LDA gives a sheet of MoSSe [P63mc] (3 layers) (remark: doubtful) an EA of 3.9 eV. GGA-PBEsol gives the (110) surface of γ-TiCu [P4/nmm] (8.8 Å film) a DOS near EF (about ±0.2 eV) of 0.798 states/eV per atom. r2SCAN+D3(BJ) predicts that the neutral Sc vacancy (site 2 of 2) in tetragonal Sc3Y2N5 [I4/mmm] (50-atom cell) (remark: doubtful: the moment doesn't fit the electron count, so bands are partly filled on this k-mesh) has a total spin magnetic moment of the cell of 1.284 μB and a largest local spin magnetic moment μ_spin of 0.194 μB. r²SCAN predicts that WO3 [P-421m] has a unit-cell edge length a of 7.564 Å and a unit-cell parameter c of 3.899 Å. HSE gives trigonal CrHf2CN2 [P3m1] a largest local spin magnetic moment μ_spin of 2.190 μB. r²SCAN predicts that the (110) surface of TiTaSi4 [F222] (8.3 Å film) has a surface energy σ of 2.6 J/m^2. r²SCAN gives the monoclinic Pt2SSe2Te(010) surface [Cm] (7.6 Å film) a work function φ of 5.1 eV. r2SCAN+D3(BJ) gives a 2D slab of monoclinic As2Te3 [C2/m] (4 layers) a mh* (harmonic average over directions) of 0.455 m_0. GGA-PBE gives monoclinic Cd2Zn4S3Se3 [Cm] a mh* (harmonic average over directions) of 0.271 m_0. GGA-PBE predicts that a Sb substitutional on Te in a sheet of MoTe2 (7.14% Sb) has a thickness between the outermost atoms of 3.806 Å, an avg. dopant–NN distance (3 neighbors) of 2.788 Å and a change in the in-plane area per atom of -0.898 %. GGA-PBEsol gives InGaAl5PAs6 [Cm] (remark: doubtful: it includes the strain energy of another functional's geometry) a mixing enthalpy with respect to P1 In2Al5PAs6 and P1 Ga2Al5PAs6 of 1.406 meV/atom. HSE06@PBE predicts that the monoclinic GaAlS3(010) surface [Cc] (6.4 Å film) has a calculated band gap Eg of 3.3 eV. GGA-PBEsol predicts that the neutral As vacancy in monoclinic Ga3Al2As2Sb3 [Cm] (30-atom cell, from the pure elements) has a formation energy of 2.8 eV. LDA predicts that monoclinic SnSiGe4N8 [Pm] has a mixing enthalpy with respect to P21/m SnGe2N4 and P21/m SiGe2N4 of 43.47 meV/atom. GGA-PBEsol gives an Ag substitutional on Hg (site 1 of 2) in tetragonal Hg5In2Te8 [I-4m2] (1 in 10) a unit-cell edge length a of 9.088 Å, a unit-cell parameter c of 12.46 Å, an avg. dopant–NN distance (4 neighbors) of 2.721 Å and a change in average atomic volume of -0.839 %. GGA-PBEsol gives a neutral O vacancy (site 6 of 8) in SnSi2GeO8 [P1] (24-atom cell, from the pure elements) a formation energy of 3.9 eV. PET-MAD-S 1.6+D3(BJ) (machine-learned potential) predicts that a 2D slab of 2H-SnS2 (2 layers) has a cleavage energy of 0.3 J/m^2. revTPSS gives trigonal NbSiC2 [P3m1] an E_f of 0.0 eV per atom. LDA predicts that the rocksalt TiN(001) surface [Fm-3m] (8.4 Å film) has a surface energy σ of 1.7 J/m^2. GGA-PBEsol predicts that a 2D slab of WMoS3O has an E_f of -1.2 eV per atom. GGA-PBE gives a (010)-oriented film of TiSi (about 8 Å thick, with Ta for the outermost Ti) a DOS near EF (about ±0.2 eV) of 0.696 states/eV per atom. LDA gives a (110) film of MnGa (about 9 Å thick ({100} on the underlying cubic axes)) a net spin moment of 1.1 Bohr magnetons per atom. MACE-MPA-0 (machine-learned potential) predicts that orthorhombic Cu2NiSn [Cmcm] (remark: without LO-TO splitting) has a highest-frequency Γ mode without LO–TO splitting of 206 cm^-1. SCAN gives a N substitutional on C in cubic Si4GeC3 [P-43m] (1 in 12) (remark: doubtful: it includes the strain energy of another functional's geometry) an energy of substitution of -1.1 eV. WC predicts that K substituting for Ba in Ba2MgB6O12 [R-3] (1 in 4) (remark: doubtful: the moment doesn't fit the electron count, so bands are partly filled on this k-mesh) has a total spin magnetic moment of the cell of 0.838 μB and a largest local spin magnetic moment μ_spin of 0.150 μB. GGA-PBEsol predicts that tetragonal HfThSi2O8 [I-4m2] has a unit-cell edge length a of 6.877 Å and a unit-cell parameter c of 6.113 Å. GGA-PBEsol predicts that the rhombohedral CSi3(11-20) surface [R3m] (10.0 Å film) has a DOS near EF (about ±0.2 eV) of 0.311 states/eV per atom. GGA-PBEsol predicts that a N substitutional on O (5-fold site) in rhombohedral BaSrTi2O6 [R3m] (8.33% N) (remark: doubtful) has a largest local spin magnetic moment μ_spin of 0.475 μB. GGA-PBE gives the neutral Ni vacancy (site 2 of 2) in orthorhombic CoNi3Si8 [Pmmm] (24-atom cell, from the pure elements) (remark: doubtful: it includes the strain energy of another functional's geometry) a formation energy of 2.3 eV. GGA-PBE predicts that TaNiSi [F-43m] (remark: doubtful: it includes the strain energy of another functional's geometry) has an E_f of -0.3 eV per atom. GGA-PBEsol predicts that cubic BaSrLiReO6 [F-43m] has an E_f of -2.4 eV per atom. GGA-PBEsol gives the (11-20) surface of CsLuS2 [P63/mmc] (3.9 Å film) an IP of 5.1 eV.